| formula | space group | case | theory | remark | result |
|---|---|---|---|---|---|
| bare Ru(0001) | - | gain peak (mostly the C-H stretch of CH3 bonded to N; the highest in wavenumber of 4 such) in the infrared difference spectrum (after less before, reacting groups only, field normal to the surface, 20 cm-1 line width) of the step Hf(NMe2)4 → Hf(NMe2)3* + NMe2*, 1.0 nm² cell | r²SCAN+rVV10 | such values missed their lab check in r2SCAN+rVV10; the product may have lower forms | vibrational frequency in the harmonic approximation 3104 cm⁻¹ |
| gaseous Ti(SH)⁻ | - | triplet, anion of: (sulfanyl)titanium | ωB97X-D3(BJ) | - | harm. freq. (mode 1/3, ascending) 281 cm⁻¹; harm. freq. (mode 2/3, ascending) 412 cm⁻¹; harm. freq. (mode 3/3, ascending) 2695 cm⁻¹ |
| α-cristobalite SiO2(101) with 4.9 single silanols per nm² | - | band of the C-C stretch of CH bonded to two C (mixed with the bend of CH bonded to two C; skeletal bend at Si bonded to C and three O; the 3rd highest in wavenumber of 4 such; one mode per cell) at the reacting site after the step O-H* + SiPh(OMe)3 → O-SiPh(OMe)2* + MeOH, 1.6 nm² cell | r²SCAN+rVV10 | such values missed their lab check in r2SCAN+rVV10; the product may have lower forms | vibrational frequency in the harmonic approximation 1324 cm⁻¹ |
| bare beta-Si3N4 (0001) | - | band of the antisymmetric Si-N stretch of N bonded to Hf and two Si (mixed with the Hf-N stretch of N bonded to Hf and two Si; one mode per cell) at the reacting site after the step Hf(NEtMe)4 → Hf(NEtMe)3* + NEtMe*, 1.5 nm² cell | rev-vdW-DF2 | such values missed their lab check in r2SCAN+rVV10; the product may have lower forms | vibrational frequency in the harmonic approximation 920 cm⁻¹ |
| bixbyite In2O3 | Ia-3 | C on O's site next to C on O's site, charge +4, C1 symmetry, local vibrational mode: the 2nd highest of 6 found about its light atoms | DFT (r2SCAN) | its lab check passed, but had no case like this; further local modes may be missing | vibrational frequency in the harmonic approximation 1189 cm⁻¹; harmonic frequency with both ¹²C atoms of the defect replaced by ¹³C 1155 cm⁻¹ |
| baddeleyite-type hafnia | - | point defect P_Hf, charge +1, C1 symmetry, local vibrational mode: the 3rd highest of 4, mainly a stretch of O-P | RPBE at r²SCAN's lattice | its lab check passed, but had no case like this | vibrational frequency in the harmonic approximation 926 cm⁻¹ |
| wurtzite aluminum nitride | - | O_N–B_Al center, charge +1, Cs symmetry, local vibrational mode: the 2nd highest of 2 | HSE06 at r²SCAN's lattice | may lie within the host's longitudinal optical band | vibrational frequency in the harmonic approximation 977 cm⁻¹ |
| otherwise H-passivated Si(001)-(2×1) surface | - | band of the Ge-Cl stretch of Cl bonded to Ge (one mode per cell) at the reacting site before the step Cl* + H* → HCl(g) (with one atom from each of two neighbouring top atoms that aren't dimerised (GeH-Cl and GeH-H); each site atom also has an outer H), 2.4 nm² cell | rev-vdW-DF2 | - | vibrational frequency in the harmonic approximation 364 cm⁻¹ |
| gaseous CrOCl2⁻ | - | quartet, anion of: dichlorooxochromium | ωB97X-D3(BJ) | - | harm. freq. (mode 1/6, ascending) 102 cm⁻¹; harm. freq. (mode 2/6, ascending) 103 cm⁻¹; harm. freq. (mode 3/6, ascending) 194 cm⁻¹; harm. freq. (mode 4/6, ascending) 316 cm⁻¹; harm. freq. (mode 5/6, ascending) 408 cm⁻¹; harm. freq. (mode 6/6, ascending) 1000 cm⁻¹ |
| wurtzite gallium(III) nitride | - | H_i–Ca_Ga center, charge 0, Cs symmetry, local vibrational mode: the 3rd highest of 4, a bend or wag of H across its bond to N | RPBE at r²SCAN's lattice | - | vibrational frequency in the harmonic approximation 1016 cm⁻¹ |
| zincite (zinc(II) oxide) | - | point defect C_O, charge -1, Cs symmetry, local vibrational mode: the highest of 3, mainly a stretch of Zn-C | HSE06 at r²SCAN's lattice | its lab check passed, but had no case like this | vibrational frequency in the harmonic approximation 635 cm⁻¹ |
| gaseous FeO(OH)⁺ | - | quintet, cation of: hydroxooxoiron | ωB97X-D3(BJ) | - | harm. freq. (mode 1/6, ascending) 256 cm⁻¹; harm. freq. (mode 2/6, ascending) 486 cm⁻¹; harm. freq. (mode 3/6, ascending) 781 cm⁻¹; harm. freq. (mode 4/6, ascending) 850 cm⁻¹; harm. freq. (mode 5/6, ascending) 1030 cm⁻¹; harm. freq. (mode 6/6, ascending) 3763 cm⁻¹ |